PBEsol predicts that Mn3Co3In2N2 (Pmmm) has a net moment of 0.6 μB per atom.
PBE+U predicts that alpha-NaMnO2 (C2/m) (remark: not the ground state) has a net moment of 1.0 μB per atom.
HSE06 gives Sc2FeAlO6 (C2/m) (remark: doubtful) a net moment of 0.2 μB per atom.
PBE+U predicts that monoclinic Ag2V3BiO8 (P2/c, No. 13) has a net moment of 0.1 μB per atom.
HSE06 predicts that trigonal TiPt2SeTe5 (P3m1, No. 156) has a net moment of 0.1 μB per atom.
PBEsol gives rhombohedral ScBiMn2O6 (R3, No. 146) (uniaxial [0001] strain of +2.4%) a net moment of 0.8 μB per atom.
LDA predicts that NiAs-type CrSb (P63/mmc, No. 194) has a net moment of 1.1 μB per atom.
r2SCAN predicts that CsCl-type CoSi has a net moment of 0.4 μB per atom.
PBE predicts that orthorhombic Co3Pd (Imm2, No. 44) (ferromagnetically ordered) has a net moment of 1.4 μB per atom.
PBE predicts that monoclinic Mo3Fe3GaGe (Pm, No. 6) has a net moment of 0.8 μB per atom.
PBE predicts that trigonal VSi3C4 (P3m1, No. 156) has a net moment of 0.1 μB per atom.
PBE predicts that tetragonal RbVO2 (P4/mmm, No. 123) (constrained to the KVO2 lattice) has a net moment of 0.5 μB per atom.